Within rev-vdW-DF2//r2SCAN+rVV10, the reaction MoH2(C5H5)* + H2 → MoH3* + CpH on amorphous Si3N4 with 4.3 NH2 and 4.3 NH per nm², carrying the product of N-H* + MoCp2H2 → N-MoH2(C5H5)* + CpH (1.16 nm² cell) (remark: not checked against measurements; its edge-sharing tetrahedra may be unusually reactive; one patch of a glass that a learned potential made; the slab has a lower form) is found to have a reaction energy (from the separated reactants to the adsorbed products) of 0.36 eV, a reaction energy (from the separated reactants to the separated products) of 2.62 eV, a reaction energy (from the separated reactants to the separated products, with the surface annealed) of 2.42 eV and a desorption energy of the gaseous product of 2.26 eV.
The reaction Ru(tmm)(CO)3 → Ru(tmm)(CO)2* + CO* (Ru(tmm)(CO)3 = tricarbonyl(trimethylenemethane)ruthenium) at a full inhibitor layer of 1-hexene (bound by BuCHCH2 → C6H11* + ½ H2; 2.7 per nm²), less one molecule per cell, on clean Cu(111) (simulation cell cross-section 1.48 nm²) was studied in rev-vdW-DF2//r2SCAN+rVV10 (remark: not checked against measurements; the inhibitors move aside, over an unknown barrier), where its reaction energy (from the separated reactants to the adsorbed products) equals -1.08 eV.
The reaction [C5H8N]* + Hf(NMe2)4 → NMe2* + [C5H8N]Hf(NMe2)3* (Hf(NMe2)4 = tetrakis(dimethylamido)hafnium) at a full inhibitor layer of pentanenitrile (bound by BuCN → C5H8N* + ½ H2; 2.7 per nm²) on bare W(110) (1.48 nm² cell) was studied in r2SCAN+rVV10 (remark: not checked against measurements), where its reaction energy (from the separated reactants to the adsorbed products) equals 0.10 eV.
Within r2SCAN+rVV10, the reaction MoO2(acac)2 → C10H13MoO6* + H* (by C-H scission; MoO2(acac)2 = bis(acetylacetonato)dioxomolybdenum) on clean Pt(111) (simulation cell cross-section 1.67 nm²) (remark: not checked against measurements; its electronic state is in doubt) is found to have a reaction energy (from the separated reactants to the adsorbed products) of -2.79 eV.
Within r2SCAN+rVV10, the reaction Hf(NMe2)4 → Hf(NMe2)3* + NMe2* (Hf(NMe2)4 = tetrakis(dimethylamido)hafnium) on H/Ru(0001) (θ = 1 ML, fcc hollows) (simulation cell cross-section 1.01 nm²) (remark: not checked against measurements) is found to have a reaction energy (from the separated reactants to the adsorbed products) of -0.68 eV.
Within r2SCAN+rVV10, the reaction [C6H6N]* + Ru(EtCp)2 → EtCp* + [C6H6N]Ru(EtCp) (Ru(EtCp)2 = bis(ethylcyclopentadienyl)ruthenium) at a full inhibitor layer of aniline (bound by aniline → C6H6N* + ½ H2; 4.3 per nm²), less one molecule per cell, on pristine (110) surface of NiAl (simulation cell cross-section 0.92 nm²) (remark: not checked against measurements) is found to have a reaction energy (from the separated reactants to the separated products) of 2.90 eV.
The reaction Mo(CO)3(cht·H)* + H2 → Mo(CO)2(cht·H)(H2)* + CO on methylated amorphous SiO2 (a model of SiOCH), with 2.8 Si-CH3 and 1.4 OH per nm², carrying the product of O-H* + Mo(cht)(CO)3 → O-Mo(CO)3(cht·H)* (1.45 nm² cell) was studied in rev-vdW-DF2//r2SCAN+rVV10 (remark: not checked against measurements; one patch of a glass that a learned potential made; the precursor's own reaction is doubtful; the slab may have a lower form), where its reaction energy (from the separated reactants to the adsorbed products) equals 0.83 eV, its reaction energy (from the separated reactants to the separated products) equals 1.01 eV and its desorption energy of the gaseous product equals 0.19 eV.
Within rev-vdW-DF2//r2SCAN+rVV10, the reaction C8H20NSi* → CH2* + C7H18NSi* at a full inhibitor layer of butyl(dimethylamino)dimethylsilane (bound by SiMe2(nBu)(NMe2) → SiC8H20N* + ½ H2; 2.0 per nm²) on clean Mo(110) (simulation cell cross-section 1.54 nm²) (remark: r2SCAN+rVV10 missed its lab check on layers' densities and losses; the products may lie far above their lowest places) is found to have a reaction energy (to the adsorbed products) of -0.22 eV.
The reaction O-[C5H13O2Si]* + MoCl5 → O-MoCl4* + [C5H13O2Si]Cl at a full inhibitor layer of trimethoxy(propyl)silane (bound by Si(nPr)(OMe)3 + H* → SiC5H13O2* + CH4O; 1.6 per nm²) on amorphous Ta2O5 with 4.7 OH/nm² (simulation cell cross-section 1.27 nm²) was studied in HSE06-D3(BJ)//r2SCAN+rVV10 (remark: not checked against measurements; one patch of a glass that a learned potential made; the slab has a lower form), where its reaction energy (from the separated reactants to the adsorbed products) equals -1.05 eV and its reaction energy (from the separated reactants to the separated products) equals -0.43 eV.
The reaction MoO2Cl2 → MoO2Cl* + Cl* at a full inhibitor layer of butanethiol (bound by BuSH → C4H9S* + ½ H2; 5.7 per nm²), less one molecule per cell, on clean Ir(111) (simulation cell cross-section 1.59 nm²) was studied in optB88-vdW//r2SCAN+rVV10 (remark: not checked against measurements), where its reaction energy (from the separated reactants to the adsorbed products) equals -1.67 eV.
Within HSE06-D3(BJ)//r2SCAN+rVV10, the reaction Cl* + Si3H8 → SiH3* + SiH2(SiH3)Cl on dimerized Si(100)-(2×1) surface saturated with one Cl atom per dimer atom (simulation cell cross-section 1.18 nm²) (remark: not checked against measurements; other bonds change too) is found to have a reaction energy (from the separated reactants to the adsorbed products) of -0.66 eV, a reaction energy (from the separated reactants to the separated products) of -0.29 eV and a desorption energy of the gaseous product of 0.38 eV.
Within optB88-vdW//r2SCAN+rVV10, the reaction O-H* + Mo(NtBu)2(NMe2)2 → O-Mo(NtBu)(NHtBu)(NMe2)2* (Mo(NtBu)2(NMe2)2 = bis(tert-butylimido)bis(dimethylamido)molybdenum) on amorphous HfO2 with 6.7 OH/nm² (simulation cell cross-section 2.39 nm²) (remark: not checked against measurements; one patch of a glass that a learned potential made) is found to have a reaction energy (from the separated reactants to the adsorbed products) of -2.08 eV.
Within HSE06-D3(BJ)//r2SCAN+rVV10, the reaction Mo(PhEt)(PhEt·H)* + H2 → MoH(PhEt)(PhEt·H)* + H* (with that H on an atom that held the fragment) on O-Mo(PhEt)(PhEt·H)*-modified a-TiO2 (4.1 OH per square nanometre), the chemisorbed product of O-H* + Mo(PhEt)2 → O-Mo(PhEt)(PhEt·H)* (simulation cell cross-section 1.46 nm²) (remark: not checked against measurements; a product has no bond to the surface, and might desorb; one patch of a glass that a learned potential made; other bonds change too; the precursor's own reaction is doubtful) is found to have a reaction energy (from the separated reactants to the adsorbed products) of -0.11 eV.
Within rev-vdW-DF2//r2SCAN+rVV10, the reaction O-H* + Ru(EtCp)2 → O-Ru(EtCp)* + EtCpH (Ru(EtCp)2 = bis(ethylcyclopentadienyl)ruthenium) at a full inhibitor layer of aniline (bound by aniline + OH* → C6H6N* + H2O; 4.3 per nm²) on amorphous InGaZnO4 with 6.9 OH/nm² (simulation cell cross-section 1.16 nm²) (remark: not checked against measurements; one patch of a glass that a learned potential made; the slab has a lower form) is found to have a reaction energy (from the separated reactants to the adsorbed products) of 3.19 eV and a reaction energy (from the separated reactants to the separated products) of 2.78 eV.
The reaction Ru(acac)2(CO)2 → Ru(acac)2(CO)* + CO* (Ru(acac)2(CO)2 = bis(acetylacetonato)dicarbonylruthenium) on clean Co(0001) (simulation cell cross-section 1.47 nm²) was studied in r2SCAN+rVV10 (remark: not checked against measurements), where its reaction energy (from the separated reactants to the adsorbed products) equals -3.13 eV.
Within HSE06-D3(BJ)//r2SCAN+rVV10, the reaction N-H* + MoO2Br2 → N-MoO2Br* + HBr on AlN(0001) with every outermost Al atom capped, 75% by NH2 and 25% by NH3 (simulation cell cross-section 1.00 nm²) (remark: not checked against measurements; the polar slab has an unscreened field) is found to have a reaction energy (from the separated reactants to the separated products, with the surface annealed) of -0.52 eV.
Within r2SCAN+rVV10, the reaction Ru(tmm)(CO)3 → Ru(tmm)(CO)2* + CO (Ru(tmm)(CO)3 = tricarbonyl(trimethylenemethane)ruthenium) at a full inhibitor layer of ethanol (bound by EtOH + OH* → C2H5O* + H2O; 4.5 per nm²) on hydroxylated m-ZrO2(-111) slab carrying 4.5 bridging OH per nm² (simulation cell cross-section 1.33 nm²) (remark: not checked against measurements; other bonds change too) is found to have a reaction energy (from the separated reactants to the adsorbed products) of 2.39 eV and a reaction energy (from the separated reactants to the separated products) of 1.62 eV.
Within HSE06-D3(BJ)//r2SCAN+rVV10, the reaction MoO2(acac)* + H2 → MoHO2* + Hacac on amorphous WO3 with 4.1 OH per nm² (a model of tungsten's native oxide), carrying the product of MoO2(acac)2 → MoO2(acac)* + acac* (1.46 nm² cell) (remark: not checked against measurements; a structure isn't fully relaxed; one patch of a glass that a learned potential made; the precursor's own reaction is doubtful) is found to have a reaction energy (from the separated reactants to the separated products) of 1.32 eV and a desorption energy of the gaseous product of 0.56 eV.
The reaction C2H3O2* + H2O → AcOH + OH* at a full inhibitor layer of acetic acid (bound by AcOH + OH* → C2H3O2* + H2O; 3.8 per nm²) on disordered RuO2 layer on Ru(0001), with 3.8 OH per nm² (a model of ruthenium's native oxide) (1.57 nm² cell) was studied in RPBE//r2SCAN+rVV10 (remark: r2SCAN+rVV10 missed its lab check on layers' densities and losses; a structure isn't fully relaxed; its electronic state is in doubt; one patch of a glass that a learned potential made; other bonds change too), where its reaction energy (from the separated reactants to the adsorbed products) equals 0.60 eV and its desorption energy of the gaseous product equals -0.33 eV.
Within optB88-vdW//r2SCAN+rVV10, the reaction Si-H* + MoF6 → Si-MoF5* + HF on Si0.5Ge0.5(100)-(2×1) with the dangling bond of each dimer atom saturated by one H (simulation cell cross-section 1.22 nm²) (remark: not checked against measurements; one random arrangement of the alloy) is found to have a reaction energy (from the separated reactants to the separated products) of 0.31 eV.
The reaction Ru(C6H6)(chd·H)* + H2 → RuH(C6H6)* + chd·H2 on amorphous MoO3 with 4.1 OH per nm² (a model of molybdenum's native oxide), carrying the product of O-H* + Ru(C6H6)(chd) → O-Ru(C6H6)(chd·H)* (simulation cell cross-section 1.46 nm²) was studied in HSE06-D3(BJ)//r2SCAN+rVV10 (remark: not checked against measurements; one patch of a glass that a learned potential made; the precursor's own reaction is doubtful), where its reaction energy (from the separated reactants to the adsorbed products) equals 1.07 eV, its reaction energy (from the separated reactants to the separated products) equals 1.99 eV, its reaction energy (from the separated reactants to the separated products, with the surface annealed) equals 1.74 eV and its desorption energy of the gaseous product equals 0.92 eV.
Within r2SCAN+rVV10, the reaction C12H28NSi* → CH3* + C11H25NSi* at a full inhibitor layer of (dimethylamino)dimethyl(octyl)silane (bound by SiMe2(nOct)(NMe2) → SiC12H28N* + ½ H2; 1.1 per nm²) on pristine (100) surface of TiN (simulation cell cross-section 1.78 nm²) (remark: this method missed its lab check on layers' densities and losses; the products may lie far above their lowest places) is found to have a reaction energy (to the adsorbed products) of 1.86 eV.
Within optB88-vdW//r2SCAN+rVV10, the reaction WF5* + H2 → WHF4* + HF on Cu2O(100) with 5.6 bridging OH per nm² (a model of copper's native oxide), carrying the product of O-H* + WF6 → O-WF5* + HF (1.43 nm² cell) (remark: not checked against measurements) is found to have a reaction energy (from the separated reactants to the separated products) of 1.70 eV.
Within r2SCAN+rVV10, the reaction C10H23Si* + H2 → C10H24Si + H* at a full inhibitor layer of (dimethylamino)dimethyl(octyl)silane (bound by SiMe2(nOct)(NMe2) + H* → SiC10H23* + C2H7N; 2.7 per nm²) on amorphous Al2O3 with 7.2 OH per nm² (1.11 nm² cell) (remark: this method missed its lab check on layers' densities and losses; one patch of a glass that a learned potential made; the slab has a lower form) is found to have a reaction energy (from the separated reactants to the adsorbed products) of 1.00 eV, a reaction energy (from the separated reactants to the separated products) of 2.04 eV and a desorption energy of the gaseous product of 1.04 eV.
Within optB88-vdW//r2SCAN+rVV10, the reaction O-H* + Ru(tmm)(CO)3 → O-Ru(CO)3(tmm·H)* (Ru(tmm)(CO)3 = tricarbonyl(trimethylenemethane)ruthenium) on hydroxylated (0001) surface of hexagonal La2O3 with 10.0 OH groups per nm² (simulation cell cross-section 1.20 nm²) (remark: not checked against measurements; the slab has a lower form; the surface has many forms, and lower ones may exist) is found to have a reaction energy (from the separated reactants to the adsorbed products) of -0.44 eV.